Computed values

compound & space group & system & theory & remark & enthalpy relative to the C2/m phase [meV/atom] \\
\hline
intermetallic NbWMo & P3m1 & 16 GPa & LDA & doubtful: it includes the strain energy of another functional's geometry & -6.72 \\